{"compound": "GaGe2S5Sb", "space_group": "P3m1", "method": "rVV10", "remark": "doubtful: the gap is so narrow that the bands may be inverted", "electron effective mass m* [mₑ]": 0.27}
{"compound": "InN3ScY", "space_group": "I4mm", "system": "-2% biaxial strain in the (100) plane", "method": "rev-vdW-DF2", "remark": "doubtful", "electron effective mass m* [mₑ]": 0.29}